- hydroxylated α-cristobalite SiO2(101) (single silanols, 4.9 OH/nm²), surface O atom (bonded to Si, and to La of the adsorbate; accepting an H bond from O; 0.3 Å below the adsorbate-free surface's top heavy atom; one of 2 alike) beside the adsorbed product of the step La-O-H* + Hf(NMe2)4 → La-O-Hf(NMe2)3* + HNMe2 (earlier: LaCp3 binds at O-H and loses Cp as CpH, then H2O replaces the grafted group's Cp with OH, releasing CpH (twice)), coverage 0.61 per nm²: PBEsol ΔSCF on r2SCAN+rVV10 geometries (remark: its lab check passed, but had no case like this; the product may have lower forms) O 1s binding energy (referenced to the vacuum level of the adsorbate-free surface, calibrated to one measured line) 535.96 eV, ΔE_B(O 1s) relative to the substrate line -1.98 eV